Calculated properties

| Formula | Space group | Theory | Energy of mixing from FeAsTe and FeAsSe in the P21/c structure [meV/atom] |
|---|---|---|---|
| triclinic As4Fe4Se3Te | P1 | PBEsol | 18.02 |